crystal	space group	case	functional	remark	result	lab value
trigonal Sn3As2S6	#147	-	DFT-HSE06	-	lattice constant a 7.027 Å; lattice constant c 6.641 Å; density 4.084 g/cm³; mean distance to the nearest neighbour 2.429 Å; shortest distance between two atoms 2.264 Å	-
Zn4RhIrSi2	-	slab cut parallel to the (11-20) plane, around 8 Å in thickness	DFT-HSE06	-	theoretical band gap 0.00 eV	-
monoclinic FeNbScSiGe	#8	-	DFT-r2SCAN	-	theoretical band gap 0.00 eV	-
tetragonal Zn2SnSb2	#108	-	HISS	-	theoretical band gap 0.00 eV	-
rhombohedral Gd4Ca3O9	#146	sodium on the calcium site (site 2 of 3), 1/6 substitution	DFT-HSE06	doubtful: the cell isn't fully relaxed	theoretical widest gap near the Fermi level 4.536 eV; net spin moment of the cell 55 μB; largest spin moment on one atom 6.934 μB	-
tetragonal V8N	#136	-	DFT-r2SCAN	-	density of states within about 0.4 eV of the Fermi level 0.994 states/eV per atom	-
tetragonal Al5Rh	#140	-	PBEsol+DMFT	-	largest lasting moment of a d shell in the paramagnet 0.000 μB; largest instantaneous moment of a d shell 1.110 μB	-
cubic ReO3	-	-	DFT-r2SCAN	-	lattice constant a 3.746 Å	a = 3.742 Å (ReO3 type, simple cubic)